Computed values

H-terminated Ge(111) (one H per surface Ge atom), etch step (*Ge)GeH3 → *GeH + GeH2(g) (GeH2 leaving), 1.25 nm² cell | rev-vdW-DF2//r2SCAN+rVV10 (remark: r2SCAN+rVV10 missed its lab check on barriers; a lower path may exist; the products lie above the transition state; the saddle covers only part of the step) | energy barrier: 1.42 eV | max(E$_{later}$ − E$_{earlier}$) over all pairs of states on the reaction pathway, desorption included: 2.20 eV
α-cristobalite SiO2(101) with 4.9 single silanols per nm², reaction O-SiH2(NEt2)* + N2H4 → O-SiH2(NHNH2)* + HNEt2 (co-reactant's ligand exchange; following O-H* + SiH2(NEt2)2 → O-SiH2(NEt2)* + HNEt2; the grafted Si is bonded to one O of the surface), 1.63 nm² cell | HSE06-D3(BJ)//r2SCAN+rVV10 with a CCSD(T) cluster correction (remark: r2SCAN+rVV10 missed its lab check on barriers; a higher saddle may lie on the way) | energy barrier relative to the adsorbed reactants: 0.91 eV | ΔE‡ relative to separated reactants: 0.04 eV | overall barrier E$_{b}$ (biggest climb from any state to a downstream state, up to and including desorption): 1.02 eV